DFT results

SnAlF₅ [Immm] was studied in DFT (r2SCAN), where its formation enthalpy equals -3.15 eV per atom. Within DFT (r2SCAN), Al₂CuNi₃Ti₂ [P3m1] is found to have a formation enthalpy of -0.51 eV per atom. RhHgCsF₆ [P312] was studied in DFT (r2SCAN), where its formation enthalpy equals -2.05 eV per atom. Pd₅MnSc₆ [Immm] was studied in DFT (r2SCAN), where its formation enthalpy equals -0.75 eV per atom. Within DFT (r2SCAN), ReY₂B₆ [Pbam] is found to have a formation enthalpy of -0.68 eV per atom. Within DFT (r2SCAN), Ga₃Co₄V [I4/mmm] is found to have a formation enthalpy of -0.25 eV per atom. Mg2Ti3VS8 [Cm] was studied in DFT (r2SCAN), where its formation enthalpy equals -1.54 eV per atom. InHCl [I4/mmm] was studied in r2SCAN+rVV10, where its formation enthalpy equals -0.64 eV per atom. ordered Sr₂.₅Ca₂.₅Sb₃ [Amm2] was studied in r2SCAN+rVV10, where its formation enthalpy equals -1.19 eV per atom. Within r2SCAN+U, Sr₃Mn₂CmO₈ [Amm2] is found to have a formation enthalpy of -2.86 eV per atom. Within DFT (r2SCAN), Ag₈SiS₆ [Pmn2₁] is found to have a formation enthalpy of -0.29 eV per atom. Within DFT (r2SCAN), Ag₃CuPd₁₂ [P4/mmm] is found to have a formation enthalpy of -0.04 eV per atom.